Calculated properties

Formula & Space group & Method & Result \\
\hline
L12 PbPt$_{3}$ & Pm-3m & PW91 & N(E) within ~0.2 eV of E$_{F}$ 0.285 states/eV per atom; ⟨v$_{F}$⟩ 2.929 10⁵ m/s \\
MnNa$_{2}$F$_{6}$ & Fm-3m & PBEsol & maximum site-projected spin moment 2.690 μ_B \\